LiScRhAs (F-43m), on the lattice of LiScRhSb
functional: r2SCAN
mean nearest-neighbour (NN) spacing: 2.776 Å
avg. NN distance at the As site (8 neighbors): 2.776 Å

Hf1 Ir2 Sc2 (P-3m1, no. 164)
functional: vdW-DF3-opt2
near-Fermi-level density of states (DOS, window half-width ≈ 0.2 eV): 0.596 states/eV per atom

Mg1 Pb2 Sn1 Te4 (P2/m, no. 10)
functional: LDA
formation energy per atom: -0.47 eV/atom

P2 Zn1 (Pna2_1, no. 33)
functional: SevenNet-0 (machine-learned potential)
formation energy per atom: -0.27 eV/atom
experiment: P2 Zn1 (phase not stated): formation enthalpy = -101.7 kJ/mol, or -0.3513 eV/atom (298 K)

Ta2Pt (I4/mcm)
functional: optB86b-vdW
near-Fermi-level density of states (DOS, window half-width ≈ 0.2 eV): 0.746 states/eV per atom

As1 Mg1 Sc1 Y2 (P4/mmm, no. 123)
functional: r2SCAN
near-Fermi-level density of states (DOS, window half-width ≈ 0.2 eV): 0.941 states/eV per atom

PBiO5 (C2/c)
functional: PBEsol
cell volume per atom: 13.9 Å^3/atom

Hf2NbTe2 (I4/mmm)
functional: r²SCAN+D3(BJ)
formation energy per atom: -0.69 eV/atom

Cd7 S4 Se1 Te2 (Imm2, no. 44)
functional: HSE06
cell volume per atom: 28.5 Å^3/atom

Ag3 Au1 Cs1 P2 Rb1 (Cm, no. 8)
functional: r²SCAN+SOC
formation energy per atom: -0.28 eV/atom

Al1 P2 Zn3 (C2/m, no. 12)
functional: PBEsol
Al–neighbour distance averaged over the 6 closest atoms: 2.699 Å
Zn–neighbour distance averaged over the 6 closest atoms: 2.631 Å

Ni2 V1 (Cmcm, no. 63)
functional: AM05
near-Fermi-level density of states (DOS, window half-width ≈ 0.4 eV): 0.982 states/eV per atom
spin polarisation of the electronic states near the Fermi level: -1.17 %
maximum local spin moment: 0.347 Bohr magnetons

YAl2CNO (R-3m)
functional: LDA
remark: doubtful: the gap is so narrow that the bands may be inverted
conduction-band effective mass: 0.34 mₑ

Y2PdAg (P4/mmm), +2% biaxial strain in the (110) plane
functional: optPBE-vdW
remark: doubtful
Fermi-surface average of vF: 4.549 10⁵ m/s
energy relative to the unstrained structure: 5.984 meV per atom

ordered Si0.5Ge0.5 (P3m1, no. 156), +4.5% biaxial strain in the (0001) plane
functional: rVV10+SOC
cell volume per atom: 24.0 Å^3/atom

Cl6 In1 Li2 Na1 (R3, no. 146), -2.4% biaxial strain in the (10-10) plane
functional: PBEsol
remark: without LO-TO splitting
highest-frequency Γ mode without LO–TO splitting: 301 cm-1